Computed values

Task: estimate the DFT-PBE result for a sheet of Bi5SbS9.
Answer: lattice constant a 6.988 Å, mean distance to the nearest neighbour 2.747 Å, height between the outermost atoms 6.624 Å, shortest distance from Sb to its first shell of neighbours 2.586 Å and longest distance from Sb to its first shell of neighbours 2.586 Å

Q: What does DFT-PBEsol give for orthorhombic Mn₃Co₃Ga₂N₂ (space group Pmmm)?
A: The lattice constant a is 3.700 Å, the lattice constant b is 3.705 Å, the lattice constant c is 7.395 Å, the density is 8.338 g/cm³ and the mean distance to the nearest neighbour is 1.995 Å.

Task: estimate the DFT-PBEsol result for TaTi3Si4 (space group Pmmm) (-3% uniaxial strain along [100]).
Answer: lattice constant a 3.448 Å, lattice constant b 4.332 Å, lattice constant c 7.681 Å, density 6.325 g/cm³, mean distance to the nearest neighbour 2.572 Å and shortest distance from Si to its first shell of neighbours 2.553 Å

Task: estimate the DFT-r2SCAN result for cubic Fe₇Co (space group Im-3m).
Answer: lattice constant a 5.697 Å, density 8.079 g/cm³, mean distance to the nearest neighbour 2.467 Å, shortest distance from Fe to its first shell of neighbours 2.467 Å and longest distance from Fe to its first shell of neighbours 2.467 Å

Q: What does DFT-PBEsol give for orthorhombic Pt₃Pd (space group Cmmm) ([100] axis strained uniaxially by -0.5%)?
A: The lattice constant a is 5.510 Å, the lattice constant b is 7.833 Å, the lattice constant c is 2.757 Å, the density is 19.30 g/cm³, the mean distance to the nearest neighbour is 2.755 Å and the shortest distance from Pd to its first shell of neighbours is 2.755 Å.

Task: estimate the DFT-PBE result for WGeSiO6 (space group P2) (-1% biaxial strain in the (001) plane).
Answer: lattice constant a 4.641 Å, lattice constant b 6.388 Å, lattice constant c 5.354 Å, density 4.321 g/cm³, mean distance to the nearest neighbour 1.702 Å and shortest distance from Si to its first shell of neighbours 1.635 Å

Measurements on unstrained CaCd2P2 (CaAl2Si2 type, P-3m1) find a = 4.277, c = 7.031 Å (X-ray diffraction) and a density of 4.87 g/cm³ (X-ray density, X-ray diffraction).
Task: estimate the DFT-PBEsol result for trigonal CaCd₂P₂ (space group P-3m1) ([11-20] axis strained uniaxially by -1.6%).
Answer: lattice constant a 4.250 Å, lattice constant c 6.959 Å, density 5.039 g/cm³, mean distance to the nearest neighbour 2.657 Å, shortest distance from Cd to its first shell of neighbours 2.587 Å and longest distance from Cd to its first shell of neighbours 3.104 Å

Task: estimate the DFT-PBE result for BaSrTi2O6 (space group Pm) (+3% uniaxial strain along [100]).
Answer: lattice constant a 4.155 Å, lattice constant b 3.948 Å, lattice constant c 7.923 Å, density 5.323 g/cm³, mean distance to the nearest neighbour 2.060 Å and shortest distance from Ti to its first shell of neighbours 1.831 Å

Task: estimate the DFT-r2SCAN result for tetragonal Pb₂SSe (space group P4/mmm) (at 4 GPa).
Answer: lattice constant a 4.210 Å, lattice constant c 5.951 Å, density 8.271 g/cm³, mean distance to the nearest neighbour 2.975 Å, shortest distance from Se to its first shell of neighbours 2.975 Å and longest distance from Se to its first shell of neighbours 2.977 Å

Task: estimate the DFT-PBE result for SiGe5N8 (space group I-4) (-1% biaxial strain in the (001) plane).
Answer: lattice constant a 6.762 Å, lattice constant c 6.841 Å, density 5.343 g/cm³, mean distance to the nearest neighbour 1.815 Å, shortest distance from Ge to its first shell of neighbours 1.844 Å and longest distance from Ge to its first shell of neighbours 1.874 Å

Task: estimate the DFT-PBE result for rhombohedral Ga₃Al₂PAs₄ (space group R3m) ([0001] axis strained uniaxially by -2%).
Answer: lattice constant a 4.042 Å, lattice constant c 48.31 Å, density 4.327 g/cm³, mean distance to the nearest neighbour 2.436 Å, shortest distance from P to its first shell of neighbours 2.362 Å and longest distance from P to its first shell of neighbours 2.439 Å

Task: estimate the PBE+D3(BJ) result for trigonal InGa₃Te₄ (space group P3m1) ([1-100] axis strained uniaxially by +2%).
Answer: lattice constant a 4.196 Å, lattice constant c 16.69 Å, density 5.511 g/cm³, mean distance to the nearest neighbour 2.632 Å, shortest distance from In to its first shell of neighbours 2.616 Å and longest distance from In to its first shell of neighbours 2.829 Å

In experiments on MgSiO3 (enstatite, Pbca) at ambient pressure, the density is 3.21 g/cm³ (theoretical density).
Task: estimate the DFT-r2SCAN result for orthorhombic MgSiO₃ (space group Pmn2₁) (at 2 GPa).
Answer: lattice constant a 2.918 Å, lattice constant b 4.522 Å, density 2.634 g/cm³, mean distance to the nearest neighbour 1.656 Å and mean distance from the Mg site to its 3 nearest neighbours 1.875 Å

Q: What does DFT-PBEsol give for trigonal Si₃Ge₂Sn (space group P3m1)?
A: The lattice constant a is 4.016 Å, the lattice constant c is 9.905 Å, the density is 4.180 g/cm³, the mean distance to the nearest neighbour is 2.427 Å, the shortest distance from Ge to its first shell of neighbours is 2.439 Å and the longest distance from Ge to its first shell of neighbours is 2.546 Å.

Q: What does DFT-r2SCAN give for monoclinic NbW₂Mo (space group Pm) ([100] axis strained uniaxially by -0.75%)?
A: The lattice constant a is 2.742 Å, the lattice constant b is 4.524 Å, the lattice constant c is 5.322 Å, the density is 14.21 g/cm³, the mean distance to the nearest neighbour is 2.742 Å and the shortest distance from Mo to its first shell of neighbours is 2.742 Å.

Experimentally, Sn (I41/amd) has a = 5.831, c = 3.182 Å (β) and a density of 7298 kg/m³, or 7.298 g/cm³ (β, white, 298 K).
Task: estimate the DFT-PBE result for beta-Sn (space group I4₁/amd).
Answer: lattice constant a 5.935 Å, lattice constant c 3.231 Å, density 6.929 g/cm³ and mean distance to the nearest neighbour 3.076 Å

Task: estimate the DFT-r2SCAN result for double perovskite LiSr₂ReO₆ (space group Fm-3m).
Answer: lattice constant a 7.848 Å, density 6.382 g/cm³ and mean distance to the nearest neighbour 2.069 Å

Task: estimate the DFT-PBEsol result for Mg3CoSi2O8 (space group Pmc21).
Answer: lattice constant a 5.989 Å, lattice constant b 4.761 Å, lattice constant c 10.14 Å, density 3.631 g/cm³ and mean distance to the nearest neighbour 1.762 Å

Q: What does DFT-r2SCAN give for tetragonal B₂NAs (space group P-4m2) ((110) plane strained biaxially by +1%)?
A: The lattice constant a is 2.999 Å, the lattice constant c is 4.322 Å, the density is 4.723 g/cm³, the mean distance to the nearest neighbour is 1.793 Å, the shortest distance from As to its first shell of neighbours is 1.986 Å and the longest distance from As to its first shell of neighbours is 1.986 Å.

Q: What does DFT-PBE give for orthorhombic Fe₂CoPt (space group Pmm2) ((001) plane strained biaxially by +0.8%)?
A: The lattice constant a is 2.822 Å, the lattice constant b is 5.748 Å, the lattice constant c is 9.478 Å, the density is 11.85 g/cm³, the mean distance to the nearest neighbour is 2.479 Å and the shortest distance from Co to its first shell of neighbours is 2.416 Å.

Task: estimate the DFT-PBEsol result for hexagonal AlV (space group P-6m2) ((0001) plane strained biaxially by +0.75%).
Answer: lattice constant a 2.751 Å, lattice constant c 4.363 Å, density 4.525 g/cm³, mean distance to the nearest neighbour 2.698 Å, shortest distance from Al to its first shell of neighbours 2.698 Å and longest distance from Al to its first shell of neighbours 2.751 Å

Task: estimate the PBE+D3(BJ) result for NbSnPtS6 (space group Cm) (-0.8% biaxial strain in the (010) plane).
Answer: lattice constant a 12.51 Å, lattice constant b 3.526 Å, lattice constant c 8.318 Å, density 5.639 g/cm³, mean distance to the nearest neighbour 2.429 Å and shortest distance from Nb to its first shell of neighbours 2.342 Å

Q: What does PBE+U give for Eu2IrRhGe2 (space group Pmc21)?
A: The lattice constant a is 4.538 Å, the lattice constant b is 7.247 Å and the lattice constant c is 7.504 Å.

Q: What does PBE+U give for monoclinic Ba₃MnRhO₆ (space group C2/c)?
A: The lattice constant a is 9.692 Å, the lattice constant b is 10.19 Å, the lattice constant c is 6.974 Å and the β of the conventional cell is 94.70 °.

Q: What does DFT-PBE give for monoclinic GeSiO₄ (space group P2₁/c) ([001] axis strained uniaxially by -1%)?
A: The lattice constant a is 5.156 Å, the lattice constant b is 4.387 Å, the lattice constant c is 5.116 Å, the density is 5.168 g/cm³, the mean distance to the nearest neighbour is 1.796 Å and the shortest distance from Si to its first shell of neighbours is 1.771 Å.

Q: What does DFT-PBE give for MnFePt2Ni4 (space group C2/m)?
A: The lattice constant a is 8.981 Å, the lattice constant b is 5.316 Å, the lattice constant c is 5.214 Å, the density is 12.05 g/cm³, the mean distance to the nearest neighbour is 2.607 Å and the β of the conventional cell is 125.5 °.

Task: estimate the DFT-PBEsol result for In2GaAlSb4 (space group P3m1) (-1.2% biaxial strain in the (0001) plane).
Answer: lattice constant a 4.410 Å, lattice constant c 14.79 Å, density 5.421 g/cm³, mean distance to the nearest neighbour 2.705 Å, shortest distance from Ga to its first shell of neighbours 2.651 Å and longest distance from Ga to its first shell of neighbours 2.683 Å

Task: estimate the r²SCAN+rVV10 result for rhombohedral Sn₂SiC (space group R3m) (at 6 GPa).
Answer: lattice constant a 3.537 Å, lattice constant c 20.48 Å, density 6.232 g/cm³, mean distance to the nearest neighbour 2.112 Å, shortest distance from Si to its first shell of neighbours 1.799 Å and longest distance from Si to its first shell of neighbours 1.799 Å

Q: What does DFT-r2SCAN give for Sc2TaVO8 (space group I-4) (-1% biaxial strain in the (001) plane)?
A: The lattice constant a is 4.886 Å, the lattice constant c is 10.61 Å, the density is 5.896 g/cm³, the mean distance to the nearest neighbour is 1.861 Å, the shortest distance from O to its first shell of neighbours is 1.725 Å and the longest distance from O to its first shell of neighbours is 2.219 Å.

Task: estimate the DFT-PBEsol result for monoclinic Ge₂SiN₄ (space group Cc) ((001) plane strained biaxially by -0.75%).
Answer: lattice constant a 6.678 Å, lattice constant b 9.378 Å, lattice constant c 5.791 Å, density 5.136 g/cm³, mean distance to the nearest neighbour 1.777 Å and shortest distance from N to its first shell of neighbours 1.738 Å

Task: estimate the DFT (LDA) result for TiSi4C5 (space group R3m).
Answer: lattice constant a 3.099 Å, lattice constant c 38.50 Å, density 3.427 g/cm³ and mean distance to the nearest neighbour 1.890 Å

Q: What does DFT-PBE give for monoclinic SrAg₄PbO₄ (space group C2) ((010) plane strained biaxially by -1.5%)?
A: The lattice constant a is 8.793 Å, the lattice constant b is 9.212 Å, the lattice constant c is 6.316 Å, the density is 6.910 g/cm³, the mean distance to the nearest neighbour is 2.131 Å and the shortest distance from Ag to its first shell of neighbours is 2.070 Å.